First-principles data

single substitutional Pd impurity in the surface plane of W(110) by rev-vdW-DF2 => height of the palladium atom over the uppermost atoms of the pristine surface 0.06 Å, distance of Pd from the ideal lattice position 0.06 Å, Pd–W nearest-neighbour distance 2.75 Å, partial charge on Pd from Bader analysis -0.71 e, largest shift in a host atom's position 0.07 Å
single Pd-for-Zr substitution 4.6 Å under the terminating Si plane of ZrSi2(021), axes labelled so that c < a < b by rev-vdW-DF2 => height of the palladium atom over the uppermost atoms of the pristine surface -3.96 Å, distance of Pd from the ideal lattice position 0.79 Å, Pd–Si nearest-neighbour distance 2.45 Å, partial charge on Pd from Bader analysis -0.68 e, largest shift in a host atom's position 0.31 Å